Computed values

At the r2SCAN level, neutral interstitial Ge in Ti2Hf3Ge3 (space group P6_3/mcm) (32-atom host supercell) shows a largest host-atom relaxation distance of 0.154 Å.

According to r2SCAN+rVV10, a neutral Ga-on-Cu antisite (next to 3 Ca, 3 Cu and 4 Ga) in Ca3Cu8Ga3 (space group P-1) (28-atom cell) has an electronic density of states near the Fermi level (within about 0.4 eV) of 0.386 states/eV per atom.